Relaxed structures from a DFT study of interstitial O near the interface of orthorhombic Hf0.5Zr0.5O2(100) on amorphous Al2O3

They can include metastable forms and reference structures, such as a clean host or a free molecule. Learned potentials proposed many of the starting structures, and made any amorphous part.

A periodic cell (Al108Hf50O363Zr50, charge -1, net moment 1 μB), relaxed in HSE06:
571
Lattice="11.3553 11.343 0 -11.2586 11.343 0 0 0 24.4208" pbc="T T T"
O 7.162 15.303 0.041
O -7.689 8.177 0.117
O 3.62 8.178 0.118
O -3.763 8.668 0.103
O 7.542 8.676 0.106
O -6.823 10.785 0.096
O 4.476 10.788 0.096
O 6.249 12.943 0.092
O -5.051 12.95 0.093
O -4.145 15.314 0.051
O 1.379 3.397 0.167
O -2.678 6.102 0.17
O 1.432 14.734 0.173
O -6.554 15.844 0.23
O 4.752 15.838 0.231
O -2.629 17.452 0.173
O -1.231 10.071 0.393
O 10.08 10.075 0.396
O -0.171 6.461 0.516
O -9.494 10.993 0.519
O 1.798 10.989 0.524
O -2.274 13.536 0.495
O 9.047 13.533 0.517
O -0.121 17.801 0.519
Zr -4.897 11.123 0.948
Zr 6.414 11.111 0.935
Zr -2.439 4.245 1.15
Zr 4.148 6.389 1.058
Zr -9.348 12.988 1.131
Zr 1.961 12.978 1.134
Zr -2.389 15.597 1.15
Zr 4.194 17.729 1.055
Zr -0.203 8.312 1.232
Zr -0.155 19.655 1.227
Hf 1.077 5.069 1.421
Hf 1.126 16.409 1.42
Hf -3.75 7.21 1.504
Hf -8.06 9.736 1.46
Hf 3.247 9.737 1.46
Hf -5.719 14.395 1.464
Hf 5.588 14.388 1.466
Hf -3.701 18.56 1.506
Hf -1.39 11.964 1.55
Hf 9.922 11.959 1.555
O -7.481 13.18 1.799
O 3.825 13.178 1.805
O -3.153 10.966 1.959
O 8.153 10.964 1.963
O -0.66 4.065 2.086
O 1.538 8.615 2.073
O -0.611 15.4 2.08
O 1.584 19.96 2.076
O -5.379 6.188 2.235
O 5.929 6.191 2.237
O -1.857 7.927 2.418
O -1.808 19.273 2.422
O 0.419 1.148 2.49
O 2.798 5.652 2.523
O -6.22 10.225 2.462
O 5.087 10.222 2.462
O 0.461 12.494 2.487
O 2.845 16.994 2.521
O -3.953 14.766 2.561
O 7.354 14.762 2.558
O -7.452 8.01 2.734
O 3.856 8.011 2.736
O -5.207 12.572 2.705
O 6.101 12.57 2.706
O 1.625 3.41 2.787
O -2.942 5.673 2.797
O 1.67 14.754 2.793
O -2.892 17.02 2.8
O -0.756 10.3 2.876
O -0.706 21.642 2.883
O 0.383 6.428 3.092
O -4.207 8.556 3.094
O 7.101 8.555 3.102
O -8.656 10.956 3.115
O 2.648 10.961 3.112
O 0.429 17.766 3.097
O -1.863 13.127 3.208
O 9.449 13.124 3.216
O -6.377 15.305 3.213
O 4.929 15.303 3.211
Zr -2.515 9.66 3.706
Zr 8.794 9.66 3.71
Zr -6.913 11.984 3.725
Zr 4.396 11.984 3.724
Zr -0.158 2.896 3.78
Zr 2.113 7.437 3.788
Zr -0.113 14.242 3.781
Zr 2.16 18.78 3.788
Zr -4.717 5.135 3.863
Zr -4.667 16.481 3.865
Hf 3.075 4.092 4.115
Hf -1.42 6.372 4.074
Hf -5.977 8.656 4.084
Hf 5.33 8.657 4.089
Hf -10.5 10.9 4.105
Hf 0.804 10.903 4.101
Hf -3.698 13.195 4.078
Hf 7.611 13.189 4.076
Hf 3.122 15.435 4.115
Hf -1.372 17.72 4.08
O -3.569 11.128 4.628
O 7.738 11.124 4.635
O -8.063 13.375 4.628
O 3.244 13.375 4.63
O -1.281 4.346 4.67
O -5.848 6.627 4.702
O 5.457 6.625 4.705
O 0.961 8.871 4.653
O -1.237 15.693 4.67
O 1.01 20.211 4.66
O 0.159 1.288 5.122
O 2.42 5.835 5.12
O -2.082 8.108 5.082
O -6.608 10.398 5.111
O 4.698 10.398 5.114
O 0.204 12.634 5.121
O 2.467 17.178 5.119
O -2.036 19.454 5.092
O -4.316 14.887 5.183
O 6.994 14.882 5.176
O 1.325 3.552 5.41
O -3.2 5.833 5.377
O -7.741 8.13 5.381
O 3.565 8.13 5.383
O -0.917 10.376 5.448
O -5.442 12.647 5.376
O 5.865 12.644 5.376
O 1.372 14.897 5.415
O -3.154 17.181 5.385
O -0.866 21.717 5.454
O -0.167 6.584 5.804
O -4.665 8.872 5.788
O 6.635 8.869 5.801
O -9.2 11.102 5.827
O 2.103 11.103 5.826
O -2.406 13.387 5.822
O 8.902 13.38 5.825
O -6.903 15.653 5.837
O 4.408 15.654 5.832
O -0.122 17.929 5.813
Zr -2.551 4.087 6.411
Zr 4.232 6.371 6.41
Zr -0.294 8.637 6.406
Zr -4.793 10.907 6.389
Zr 6.515 10.906 6.396
Zr -9.304 13.134 6.408
Zr 2.001 13.136 6.408
Zr -2.51 15.436 6.418
Zr 4.281 17.713 6.407
Zr -0.249 19.98 6.415
Hf 0.965 5.149 6.725
Hf -3.538 7.428 6.707
Hf -8.046 9.702 6.742
Hf 3.261 9.706 6.743
Hf -1.279 11.967 6.727
Hf 10.03 11.963 6.731
Hf -5.763 14.224 6.749
Hf 5.546 14.224 6.743
Hf 1.012 16.495 6.728
Hf -3.49 18.773 6.723
O -5.22 6.274 7.248
O -0.722 3.996 7.309
O 6.081 6.275 7.257
O 1.535 8.607 7.303
O -2.992 10.841 7.313
O 8.315 10.838 7.325
O -7.476 13.076 7.305
O 3.83 13.08 7.304
O -0.68 15.346 7.306
O 1.581 19.954 7.313
O 0.46 1.119 7.723
O 2.733 5.68 7.7
O 0.503 12.467 7.723
O 7.313 14.764 7.746
O 2.779 17.024 7.696
O -1.778 7.959 7.754
O -6.255 10.214 7.785
O 5.05 10.218 7.791
O -3.996 14.768 7.758
O -1.731 19.306 7.772
O -2.85 5.678 7.982
O -7.404 7.963 7.998
O 3.899 7.969 8.003
O -0.666 10.213 8.041
O -5.116 12.505 8.042
O 6.191 12.507 8.039
O -2.807 17.029 7.995
O 1.614 3.398 8.057
O 1.655 14.747 8.062
O -0.615 21.555 8.05
O 0.389 6.31 8.442
O -4.131 8.536 8.434
O 7.171 8.527 8.457
O -8.611 10.82 8.495
O 2.691 10.829 8.492
O -1.853 13.128 8.48
O 9.462 13.122 8.481
O -6.353 15.336 8.487
O 4.954 15.341 8.479
O 0.433 17.648 8.459
Zr -4.664 5.157 9.003
Zr 2.128 7.388 9.008
Zr 4.438 11.936 9.049
Zr -4.628 16.51 9.017
Zr 2.179 18.731 9.016
Zr -0.185 2.857 9.055
Zr -2.464 9.717 9.084
Zr 8.849 9.719 9.102
Zr -6.865 11.926 9.054
Zr -0.152 14.221 9.053
Hf -10.469 10.799 9.309
Hf 0.83 10.821 9.299
Hf 3.108 3.995 9.375
Hf -1.412 6.392 9.351
Hf -5.912 8.587 9.398
Hf 5.39 8.581 9.412
Hf -3.648 13.197 9.426
Hf 7.668 13.185 9.425
Hf 3.156 15.35 9.371
Hf -1.366 17.737 9.373
O -5.899 6.546 9.813
O 5.378 6.542 9.824
O 0.949 8.817 9.924
O 3.241 13.317 9.945
O 0.993 20.149 9.948
O -1.204 4.373 10.001
O -3.58 11.177 9.978
O 7.71 11.171 9.987
O -8.049 13.309 9.951
O -1.206 15.709 9.995
O 2.455 5.732 10.231
O 2.53 17.089 10.222
O 0.23 1.182 10.285
O 0.249 12.549 10.28
O -4.227 14.941 10.345
O 7.108 14.936 10.323
O -1.99 8.12 10.406
O -1.948 19.462 10.435
O -3.219 5.885 10.538
O -6.545 10.335 10.491
O 4.734 10.341 10.495
O -0.993 10.441 10.637
O 10.295 10.437 10.646
O -3.196 17.241 10.553
O 1.321 3.472 10.723
O -7.762 8.069 10.652
O 3.528 8.063 10.663
O -5.511 12.694 10.72
O 5.79 12.7 10.712
O 1.347 14.847 10.738
O -4.498 8.896 10.987
O 6.785 8.911 11.012
O -0.177 6.617 11.172
O -9.163 10.917 11.197
O 2.1 10.937 11.193
O -2.371 13.368 11.17
O 8.966 13.365 11.16
O -6.894 15.578 11.225
O 4.434 15.574 11.206
O -0.136 17.943 11.207
Zr -9.386 12.884 11.542
Zr 1.899 12.917 11.529
Zr -2.674 4.152 11.648
Zr 4.095 6.276 11.634
Zr -0.245 8.757 11.647
Zr 4.195 17.62 11.601
Zr -4.806 10.851 11.702
Zr 6.477 10.875 11.712
Zr -2.64 15.512 11.658
Zr -0.198 20.106 11.686
Hf 0.792 5.048 11.882
Hf -3.415 7.413 11.956
Hf 0.847 16.398 11.957
Hf -3.382 18.774 11.975
Hf -7.921 9.517 12.145
Hf 3.368 9.541 12.114
Hf -1.277 11.944 12.18
Hf 10.052 11.936 12.215
Hf -5.935 14.075 12.229
Hf 5.359 14.076 12.24
O -5.358 6.824 12.327
O 5.889 6.839 12.332
O -0.858 4.127 12.657
O 2.342 5.926 12.722
O -2.883 10.673 12.716
O 8.384 10.73 12.741
O -0.824 15.445 12.666
O 2.499 17.17 12.715
O 1.489 8.532 12.792
O -7.849 13.329 12.769
O 3.433 13.312 12.761
O 1.552 19.811 12.841
O 0.376 1.661 12.922
O 0.402 12.956 12.923
O 7.157 14.708 12.95
O -4.161 14.729 12.967
O -2.976 5.703 13.09
O -1.628 8.084 13.126
O -6.092 9.762 13.135
O 5.168 9.797 13.144
O -0.21 10.345 13.119
O -2.932 17.067 13.101
O -0.072 21.721 13.064
O -5.177 12.248 13.213
O 6.044 12.284 13.21
O -1.595 19.477 13.17
O -7.445 7.651 13.36
O 3.793 7.697 13.423
O -3.911 8.237 13.847
O 7.336 8.232 13.83
O -1.884 1.975 13.925
Al -0.345 2.989 13.948
O 1.361 3.88 13.907
Al -5.674 7.8 13.875
Al 5.586 7.797 13.887
O -8.453 10.374 13.94
O 2.839 10.427 13.909
O -1.851 13.312 13.927
Al -0.305 14.299 13.948
O 1.412 15.156 13.881
Al 2.094 7.157 14.044
Al 2.26 18.398 14.018
Al -2.641 9.506 14.088
Al 8.43 9.605 14.148
O -6.846 15.163 14.127
Al 2.889 2.924 14.188
Al 1.172 9.909 14.205
Al 2.937 14.215 14.203
O 4.503 15.055 14.155
O 0.454 17.592 14.331
Al 1.207 21.154 14.264
Al -3.344 14.102 14.377
Al 7.96 14.074 14.368
O 0.312 6.372 14.467
Al -0.951 18.649 14.644
Al -3.616 5.758 14.732
Al -1.123 7.361 14.737
O -5.375 6.061 14.782
O 5.938 6.094 14.79
Al -4.879 11.677 14.844
Al -3.546 17.155 14.758
Al 6.243 11.785 14.872
Al 4.15 9.946 15.049
Al -7.164 9.908 15.102
Al 4.482 5.187 15.201
Al 4.571 16.438 15.214
O 1.561 8.418 15.294
O 7.349 10.528 15.273
O -3.544 10.553 15.267
O 2.849 17.011 15.344
O 2.117 19.598 15.337
O 0.087 19.964 15.292
O -3.215 4.156 15.401
Al 0.97 4.965 15.404
O 2.755 5.815 15.354
O -1.276 9.058 15.399
O -3.144 15.529 15.416
Al 1.064 16.241 15.395
O -6.058 8.507 15.49
O 5.216 8.527 15.486
O 9.518 9.701 15.537
O -4.275 13.169 15.494
O 6.998 13.201 15.506
O -0.503 3.887 15.581
O 0.759 10.981 15.648
O -8.891 13.483 15.568
O 2.344 13.484 15.592
O -0.437 15.196 15.593
O -2.373 6.599 15.734
O -10.465 10.988 15.675
O -2.254 18.033 15.69
O -6.257 11.305 15.811
O 4.854 11.428 15.806
Al -9.563 12.27 16.524
Al 1.677 12.255 16.532
Al -1.942 4.011 16.64
O 3.19 9.913 16.568
Al -0.307 9.968 16.597
Al -0.259 21.317 16.568
O -8.06 9.968 16.652
Al -1.874 15.338 16.662
Al 8.315 10.305 16.817
O 4.456 4.913 16.955
Al -5.187 8.147 16.998
Al 6.142 8.199 16.975
Al 2.173 8.611 16.963
Al -3.112 10.308 16.962
O 4.534 16.201 16.973
Al 2.319 19.967 17.058
O -2.202 2.341 17.229
O 1.164 5.226 17.229
Al -3.933 13.346 17.189
Al 7.402 13.317 17.201
O 1.23 16.591 17.214
O -3.444 8.625 17.318
O -2.184 13.681 17.285
O -4.65 6.463 17.427
O 7.851 8.656 17.358
O -1.51 10.903 17.444
O -4.584 17.826 17.39
Al 2.921 5.648 17.487
Al -6.942 11.046 17.529
Al 4.289 11.008 17.509
Al 3.001 16.975 17.486
O 9.887 10.925 17.61
Al -2.75 6.878 17.674
O 7.426 11.63 17.745
Al -2.682 18.277 17.661
O 0.525 1.46 17.764
O 3.056 7.366 17.79
O 0.685 9.155 17.821
O -3.958 11.654 17.758
O 0.491 12.719 17.781
O 3.216 18.688 17.823
O 0.8 20.523 17.835
O -5.917 9.435 17.941
O 5.309 9.426 17.91
O 2.802 11.981 17.875
O -8.422 12.056 17.877
O -4.804 14.591 17.892
O 6.543 14.561 17.933
Al -5.296 16.234 17.896
Al 6.029 16.195 17.92
O -2.34 5.074 17.989
O -2.259 16.455 17.969
Al -1.142 1.243 18.151
Al -1.175 12.538 18.231
O -0.983 7.13 18.278
O -0.92 18.513 18.276
Al 0.213 5.833 18.61
Al 0.273 17.214 18.586
O -6.174 11.665 19.027
O 5.116 11.653 18.973
Al -9.594 12.437 19.191
Al 1.677 12.426 19.201
O 3.094 5.333 19.311
Al 0.031 8.322 19.319
O 3.158 16.663 19.314
Al 0.115 19.697 19.309
Al 6.96 11.416 19.444
O 1.197 6.983 19.515
Al -4.357 11.463 19.478
O 1.283 18.346 19.481
Al -6.291 9.218 19.62
Al 4.977 9.207 19.591
O -3.323 6.804 19.73
O -5.392 16.304 19.663
O 5.918 16.288 19.68
O -3.278 18.164 19.727
O -1.156 2.051 19.765
O 1.66 2.834 19.796
O -0.475 4.692 19.763
Al 3.042 7.234 19.766
O -8.067 9.203 19.843
O 3.204 9.189 19.842
O -1.078 13.469 19.783
O 1.709 14.178 19.769
O -0.406 16.087 19.763
Al 3.125 18.568 19.773
O -6.297 7.485 19.895
O 4.976 7.473 19.866
Al -2.216 16.506 19.944
Al -2.277 5.119 19.96
O -10.757 11.198 20.016
O 0.527 11.191 20.015
O -2.482 11.528 20.018
O -1.483 8.903 20.145
O 8.73 11.462 20.196
O -1.399 20.242 20.167
O -3.187 3.675 20.332
Al 3.035 3.878 20.266
Al 6.307 6.476 20.347
O 6.371 10.004 20.345
O 6.815 12.962 20.348
O -6.811 14.192 20.343
O 4.488 14.173 20.328
O -3.138 15.066 20.312
Al 3.091 15.209 20.261
Al 0.04 3.154 20.408
Al -4.99 6.458 20.358
O -4.889 10.035 20.375
Al 4.518 12.416 20.432
O -4.447 12.993 20.37
Al 0.117 14.556 20.416
O -8.476 11.885 20.523
O 2.826 11.877 20.512
Al -6.807 12.437 20.463
Al -4.985 14.745 20.465
Al 6.316 14.713 20.452
Al -2.666 13.34 20.644
Al -1.064 10.589 20.673
Al 10.237 10.605 20.665
Al 8.607 13.269 20.66
Al -9.243 10.241 20.752
Al 2.056 10.236 20.756
O 0.816 8.939 20.981
O 0.904 20.272 20.982
Al -2.348 19.051 21.143
Al -2.399 7.69 21.152
O -1.98 5.984 21.565
O -1.932 17.347 21.565
O 3.036 7.169 21.819
O 3.102 18.503 21.815
O 2.546 15.634 21.949
O 2.498 4.292 21.956
O -3.561 8.71 22.041
O 7.746 8.726 22.037
O 5.057 11.642 21.969
O -6.253 11.657 21.985
O 0.177 2.745 22.125
O -4.874 6.26 22.093
Al -4.994 10.305 22.125
Al 6.333 10.294 22.094
O 0.245 14.11 22.127
O -4.838 17.615 22.084
O -5.031 14.888 22.282
O 6.251 14.877 22.274
Al 0.271 8.108 22.418
O -8.515 10.093 22.425
O 2.786 10.09 22.424
O 10.313 10.549 22.425
O -1.033 10.56 22.424
O -2.535 13.419 22.413
O 8.753 13.409 22.43
Al 0.311 19.472 22.413
O 0.468 6.351 22.455
O 0.516 17.711 22.451
O -6.006 8.896 22.571
O 5.303 8.898 22.572
Al 2.127 5.901 22.66
Al 2.172 17.248 22.652
Al -7.709 8.549 22.806
Al 3.602 8.551 22.808
Al 1.757 2.973 22.914
O -1.441 7.978 22.9
Al 1.822 14.318 22.922
O -1.396 19.328 22.918
Al -4.708 7.784 23.12
Al 6.6 7.791 23.12
Al -7.627 11.486 23.11
Al 3.691 11.485 23.096
Al -1.248 5.995 23.297
Al -1.199 17.352 23.295
Al -1.146 2.465 23.437
Al -2.465 9.575 23.414
Al 8.851 9.584 23.412
O -3.887 10.863 23.41
O 7.418 10.862 23.406
O -8.548 12.944 23.39
O 2.765 12.938 23.392
Al -1.085 13.819 23.43
Al -3.983 13.859 23.387
Al 7.293 13.852 23.37
Al -5.201 16.342 23.412
Al 6.1 16.332 23.41
O -1.271 4.223 23.787
O 0.804 8.938 23.84
Al 0.232 10.675 23.829
O -1.224 15.575 23.784
O 0.86 20.279 23.846
Al 0.291 22.018 23.829
O -0.173 1.091 24.239
O -0.13 12.435 24.232
O -5.388 6.689 24.34
O 5.926 6.692 24.341
O 2.426 5.833 24.386
O 2.473 17.171 24.379
